Calculated properties

| compound | symmetry | functional | crystal density [g/cm3] | avg. NN distance r_NN [Å] | unit cell dimension a [Å] | b [Å] | lattice parameter c [Å] | average nearest-neighbor distance around Pt (CN = 4) [Å] |
|---|---|---|---|---|---|---|---|---|
| Ni2PtPd3Si3 (nickel platinum palladium silicide) | Amm2 | PBEsol | 10.04 | 2.387 | 3.273 | 11.15 | 6.492 | 2.386 |